Within PBE, H3C–Si(O)–O–Si–Cl dimers at +1% strain is found to have a combined strain and steric hindrance energy of 0.67 eV per dimer and an ionization potential (IP) of 4.75 eV.
a surface composed of H<sub>3</sub>C–Si–S–Si–OCH<sub>3</sub> dimers was studied in PBE, where its combined strain and steric hindrance energy equals 0.98 eV per dimer.
Within PBE, Cl–Si(O)(O)–O–Si–CH3 dimers at +1% strain is found to have a combined strain and steric hindrance energy of 0.79 eV per dimer.
a surface made up of H<sub>3</sub>C–Si–O–Si–F dimer units was studied in PBE, where its combined strain and steric hindrance energy equals 0.08 eV per dimer and its ionization potential (IP) equals 4.88 eV.